DFT results

## monoclinic HfO2 (P21/c), interstitial Fe, charge +3, spin 3/2, about Ci symmetry, nucleus: O with 4 Hf at 2.16 to 2.28 Å, 2.58 Å from the atom with the most spin, mean of 2 alike
HSE06 results
isotropic hyperfine interaction with the oxygen-17 nucleus: -5.06 MHz
b(¹⁷O) in A∥ = a + 2b: -2.06 MHz
¹⁷O quadrupole coupling constant: 1.39 MHz
η: 0.78
spin density integrated over the atom's Voronoi cell: 0.027 electrons
s-projected spin magnetization within the atom's PAW sphere: 0.002 electrons

## quartz (silicon dioxide) (P3_221), fluorine incorporated on the oxygen sublattice complexed with hydrogen in an interstitial position, charge -1, spin 1/2, about C1 symmetry, nucleus: O with 2 Si at 1.59 to 1.71 Å, 3.02 Å from the atom with the most spin
HSE06 results
remark: this charge is never the stable one
isotropic hyperfine interaction with the oxygen-17 nucleus: -10.2 MHz
b(¹⁷O) in A∥ = a + 2b: -3.24 MHz
¹⁷O quadrupole coupling constant: -5.63 MHz
η: 0.21
spin density integrated over the atom's Voronoi cell: 0.028 electrons
s-projected spin magnetization within the atom's PAW sphere: 0.001 electrons